First-principles data

PBEsol + Landauer transport gives the Al-terminated θ-CuAl2(110) / 3 atomic planes of Ta-terminated rock-salt TaN(111) / Al-terminated θ-CuAl2(110) junction (bottom layer first, near-coincidence cell with 3, 7 and 3 surface unit cells, strain no more than 2.1%, twist angles between neighbouring crystals' close-packed directions θ<sub>1</sub> = 17°, θ<sub>2</sub> = 17°) (remark: the same calculation in r2SCAN missed its lab check on sharp joins of pure metals; an idealized interface; a layer is distorted or partly rebuilt; may not be converged) a resistance-area product of 2.04 fΩ m², a mean electron reflection probability of 65.2 % and a Landauer G/A of 0.3189 ×10¹⁵ S/m².
r²SCAN ΔSCF on r²SCAN+rVV10 geometries predicts that a C atom (bonded to 3 H and C) of intact adsorbed EtSH on (2×2)-O/Ru(0001) (0.25 ML, hcp hollow) (at a coverage of 0.99/nm²) (remark: its lab check passed, but had no case like this) has a C 1s core-level binding energy (CLBE, Fermi-level reference, aligned to one measured peak) of 284.74 eV.
r²SCAN+rVV10//rev-vdW-DF2 predicts that the reaction AlH3(N(CH3)3)* → AlH2(N(CH3)3)* + H* on Mo(110) precovered with 5.3 Br per nm² (supercell area of 1.12 nm²) (remark: the same calculation in rev-vdW-DF2 missed its lab check on clean surfaces' barriers; the layer rearranges into a higher form than its reference, and a lower one may exist; it may split as it lands) has an activation barrier relative to the adsorbed reactant of 0.20 eV.
RPBE gives C at the Rh/SiO<sub>2</sub> coincidence phase boundary, (111) plane of Rh against the O-terminated (0001) plane of α-quartz SiO<sub>2</sub> (one solute per 0.81 nm² of interface, lattice-matched at 13:4 surface cells with a 13.9° twist, mismatch strain of -1.5% and -1.5% taken up by SiO<sub>2</sub>) (remark: not checked against measurements; an idealized interface, with no sites tried inside the SiO2) a min E<sub>seg</sub> vs. interstitial solute in bulk Rh (E<sub>seg</sub> < 0: segregation favored) of -0.88 eV.